| compound | case | method | vacuum level (VL) shift due to the adsorbate, referenced to the adsorbate-free surface [eV] |
|---|---|---|---|
| hydroxylated monoclinic HfO2(-111) surface (2.3 terminal OH/nm², 2.3 bridging OH/nm²) | intact adsorbed BH3, coverage 0.76 per nm² | r2SCAN on r2SCAN+rVV10 geometries | 0.21 |